{"formula": "GaAl3P2As2", "sg": "Pm", "case": "+1.6% uniaxial strain along [001]", "xc": "PET-OMAD-S (machine-learned potential)", "energy relative to the unstrained cell [meV/atom]": 1.826, "uniaxial stress, positive in tension [GPa]": 1.704}